First-principles data

Ruddlesden-Popper Sr2SnO4 [I4/mmm, #139], native Sn interstitial (Sn_i); DD-RSH-CAM (remark: further charges may be stable); transition level above valence band (+4/+2) 2.94 eV; transition level below conduction band (+4/+2) 3.10 eV; transition level above valence band (+2/0) 4.95 eV; transition level below conduction band (+2/0) 1.08 eV
ZnInGaO4 [R3m, #160], vanadium at the Zn position; HSE06 hybrid DFT (remark: further charges may be stable); transition level above valence band (+3/+2) 1.43 eV; transition level below conduction band (+3/+2) 1.60 eV; transition level above valence band (+2/+1) 1.94 eV; transition level below conduction band (+2/+1) 1.09 eV
CsSbF6 [R-3], interstitial H; HSE06 hybrid DFT (remark: further charges may be stable); transition level above valence band (+1/0) 5.60 eV; transition level below conduction band (+1/0) 2.25 eV; transition level above valence band (0/-1) 5.89 eV; transition level below conduction band (0/-1) 1.97 eV
ordered Hf0.5Zr0.5O2 [Pc, #7], Y at the Zr position next to Mg at the Hf position (YZr–MgHf), ordered mixed crystal; PBE0 (remark: the host may rearrange around Mg_Hf–Y_Zr(0)); transition level above valence band (0/-1) 1.55 eV
chalcopyrite BeSiP2, Fe at the Be position (FeBe); r²SCAN with HSE06 band edges; transition level above valence band (+1/0) 0.46 eV; transition level below conduction band (+1/0) 1.41 eV; transition level above valence band (0/-1) 1.47 eV; transition level below conduction band (0/-1) 0.40 eV
Tc3Se4I [P21/c, #14], H in an interstitial position (H_i); r²SCAN+rVV10 with HSE06 band edges; transition level above valence band (+1/0) 1.12 eV; transition level below conduction band (+1/0) 0.33 eV; transition level above valence band (0/-1) 1.28 eV; transition level below conduction band (0/-1) 0.17 eV
Li6NBr3 [Ibca], Li vacancy, site 16f at 0.11 0.11 0.46; r²SCAN with HSE06 band edges; transition level above valence band (0/-1) 1.71 eV; transition level below conduction band (0/-1) 1.78 eV
wurtzite ZnO [P63mc], F on O's site next to Si on Zn's site; HSE06 hybrid DFT (remark: F_O–Si_Zn(+1) has rearranged away from the named sites; at or just beyond a band edge in HSE06); transition level above valence band (+3/+1) 2.63 eV; transition level below conduction band (+3/+1) -0.10 eV
monoclinic WO3 [P21/c, #14], Cl at the O position (ClO), atomic position 4e: 0.22, 0.04, 0.51; r²SCAN with HSE06 band edges (remark: further charges may be stable); transition level above valence band (+1/0) 2.90 eV; transition level below conduction band (+1/0) 0.00 eV
Ba2P2TeO9 [P-1, #2], antisite Ba on the Te sublattice (BaTe); r²SCAN with HSE06 band edges; transition level above valence band (-1/-2) 2.02 eV; transition level below conduction band (-1/-2) 3.14 eV
wurtzite AlN [P63mc], Ca on Al's site next to Si on Al's site; HSE06 hybrid DFT (remark: at or just beyond a band edge in HSE06); transition level above valence band (0/-2) 5.92 eV; transition level below conduction band (0/-2) -0.32 eV
Tb3CuSiSe7 [P63, #173], antisite Si on the Cu sublattice (SiCu); HSE06 hybrid DFT (remark: 4f levels left out); transition level above valence band (+3/+2) 0.38 eV; transition level below conduction band (+3/+2) 1.97 eV; transition level above valence band (+2/+1) 0.94 eV; transition level below conduction band (+2/+1) 1.41 eV
TmOI [P4/nmm, #129], native Tm interstitial (Tm_i); HSE06 hybrid DFT (remark: 4f levels left out); transition level above valence band (0/-1) 3.80 eV; transition level below conduction band (0/-1) 0.47 eV
K8At5Br3 [R-3m], Ba on K's site, site 6c at 0 0 0.26; HSE06 hybrid DFT; transition level above valence band (+1/0) 3.85 eV; transition level below conduction band (+1/0) 0.16 eV
TiSn9O20 [C2/m, #12], Sn-site vacancy (VSn), 4i site at (0.4, 0, 0.9); HSE06 hybrid DFT; transition level above valence band (-3/-4) 2.09 eV; transition level below conduction band (-3/-4) 1.18 eV
ordered Mg0.4Cd0.6Se [I-4m2, #119], Se-site vacancy (VSe), 2c (0, 0.5, 0.25); HSE06 hybrid DFT; transition level above valence band (+2/0) 1.31 eV; transition level below conduction band (+2/0) 0.95 eV
Hf2ON2 [P1, #1], F at the O position (FO), on the 1a site, fractional coordinates 0.52, 0.99, 0.7; HSE06 hybrid DFT; transition level above valence band (+1/0) 3.15 eV; transition level below conduction band (+1/0) 0.01 eV
MgCd2Te3 [Cc, #9], Pm at the Cd position (PmCd), on the 4a site, fractional coordinates 0.0, 0.25, 0.5; r²SCAN+rVV10 with HSE06 band edges (remark: 4f levels left out); transition level above valence band (+1/0) 2.12 eV; transition level below conduction band (+1/0) 0.02 eV
KAu(IO3)4 [C2, #5], K-site vacancy (VK); HSE06 hybrid DFT (remark: further charges may be stable); transition level above valence band (0/-1) 0.90 eV; transition level below conduction band (0/-1) 2.84 eV
WMoSe2S2 [P-6m2], Mo vacancy; HSE06 hybrid DFT; transition level above valence band (0/-1) 0.74 eV; transition level below conduction band (0/-1) 0.52 eV
Bi3In5S12 [C2/m, #12], Pr at the Bi position (PrBi), 4i site at (0.32, 0, 0.77); HSE06 hybrid DFT (remark: 4f levels left out); transition level above valence band (+2/0) 0.71 eV; transition level below conduction band (+2/0) 1.38 eV
CsAgHfTe3 [P21/m, #11], Ag-site vacancy (VAg); HSE06 hybrid DFT; transition level above valence band (0/-1) 0.03 eV; transition level below conduction band (0/-1) 0.74 eV
tetragonal Cu2S, S-site vacancy (VS); r²SCAN with HSE06 band edges; transition level above valence band (0/-1) 1.62 eV; transition level below conduction band (0/-1) 0.12 eV
ZnBeGe2N4 [I-4], Mn on Zn's site; HSE06 hybrid DFT; transition level above valence band (+2/+1) 0.05 eV; transition level below conduction band (+2/+1) 3.78 eV; transition level above valence band (+1/0) 0.81 eV; transition level below conduction band (+1/0) 3.01 eV
baddeleyite (ZrO2), Mg at the Zr position next to Cl at the O position (MgZr–ClO); r2SCAN meta-GGA; transition level above valence band (-1/-2) 4.35 eV
ordered Mg0.5Cd0.5Se [P-4m2, #115], antisite Se on the Cd sublattice (SeCd); r²SCAN+rVV10 with HSE06 band edges; transition level above valence band (+2/+1) 0.29 eV; transition level below conduction band (+2/+1) 2.20 eV; transition level above valence band (+1/0) 0.73 eV; transition level below conduction band (+1/0) 1.76 eV; transition level above valence band (0/-1) 1.97 eV; transition level below conduction band (0/-1) 0.52 eV
ordered CuIn0.5Al0.5Se2 [I-42m, #121], Mg at the Al position (MgAl); r²SCAN with HSE06 band edges; transition level above valence band (0/-1) 0.08 eV; transition level below conduction band (0/-1) 1.10 eV
BiInTeS2 [P21/m, #11], Pb at the Bi position (PbBi); HSE06 hybrid DFT; transition level above valence band (+3/-1) 0.63 eV; transition level below conduction band (+3/-1) 0.98 eV
Nb2O2(Se2O5)(SeO3)2 [Pc, #7], native Nb interstitial (Nb_i); HSE06 hybrid DFT; transition level above valence band (+5/+1) 2.30 eV; transition level below conduction band (+5/+1) 1.41 eV
Cu2CdGeTe2Se2 [Fmm2, #42], In at the Cd position (InCd); r²SCAN+rVV10 with HSE06 band edges; transition level above valence band (+1/0) 0.59 eV; transition level below conduction band (+1/0) 0.02 eV
CaAl2Si2-type BaMg2As2, native As interstitial (As_i); r²SCAN+rVV10 with HSE06 band edges (remark: further charges may be stable); transition level above valence band (+3/+2) 0.26 eV; transition level below conduction band (+3/+2) 1.41 eV; transition level above valence band (+2/+1) 0.42 eV; transition level below conduction band (+2/+1) 1.25 eV; transition level above valence band (+1/0) 0.91 eV; transition level below conduction band (+1/0) 0.76 eV
Al2(CN2)3 [R-3c, #167], Mg at the Al position (MgAl); r²SCAN with HSE06 band edges (remark: further charges may be stable); transition level above valence band (0/-1) 0.99 eV; transition level below conduction band (0/-1) 3.18 eV